First-principles data

Within rev-vdW-DF2, CHOH adsorbed on Cl-precovered Mo(321) with 7.2 Cl atoms per nm² (periodic surface cell of 1.11 square nanometres) is found to have a net Bader charge on the adsorbate of -0.67 e, a work function change on adsorption of -0.12 eV and a highest harmonic wavenumber of the adsorbate of 3507 cm-1.